We ran ωB97X-D3(BJ) on gaseous PtMe(cod)⁻ (singlet, rearranged, anion of: (1,5-cyclooctadiene)(methyl)platinum) and found that its charge on the Pt atom from Hirshfeld population analysis (HPA) is -0.03 e. When gaseous Pt(CO)2(CNMe) (name: dicarbonyl(methyl isocyanide)platinum) is calculated with ωB97X-D3(BJ), the charge on the Pt atom from Hirshfeld population analysis (HPA) is 0.10 e, the Hirshfeld group charge per coordinated carbonyl is -0.10 e and the Hirshfeld charge on the methyl isocyanide ligand is 0.10 e. We ran ωB97X-D3(BJ) on gaseous Pt(PF3)2⁺ (doublet, cation of: bis(trifluorophosphine)platinum) and found that its charge on the Pt atom from Hirshfeld population analysis (HPA) is 0.32 e, its Hirshfeld charge on each trifluorophosphine ligand is 0.34 e, its Hirshfeld spin population ρ_spin(Pt) is 0.92 and its Hirshfeld spin population on each trifluorophosphine ligand is 0.04. When gaseous PtF6⁻ (doublet, anion of: platinum hexafluoride) is calculated with ωB97X-D3(BJ), the charge on the Pt atom from Hirshfeld population analysis (HPA) is 0.83 e, the min. signed Hirshfeld charge on one F atom is -0.35 e, the maximum F partial atomic charge (Hirshfeld) is -0.28 e, the Hirshfeld spin population ρ_spin(Pt) is 0.62, the lowest integrated spin density on a single F atom (Hirshfeld partitioning) is -0.01 and the highest fluorine atomic spin population (Hirshfeld) is 0.10.